{"compound": "ordered HfS0.5Se1.5", "space_group": "P-3m1", "system": "P-3m1-ordered, unlike-pair fraction 25%", "method": "DFT (LDA)", "remark": "doubtful: it includes the strain energy of another functional's geometry", "energy relative to the P3m1 ordering [meV/atom]": 0.041}
{"compound": "PtSSe", "space_group": "Cm", "system": "Cm order", "method": "DFT (r2SCAN)", "remark": "doubtful: it includes the strain energy of another functional's geometry", "energy relative to the P3m1 ordering [meV/atom]": -5.625}
{"compound": "MoSSe", "space_group": "P-6m2", "method": "SCAN", "remark": "doubtful: it includes the strain energy of another functional's geometry", "energy relative to the P3m1 ordering [meV/atom]": 2.027}
{"compound": "WSSe", "space_group": "P-6m2", "system": "P-6m2-ordered, unlike-pair fraction 5%", "method": "PBE+D3(BJ)", "energy relative to the P3m1 ordering [meV/atom]": 1.230}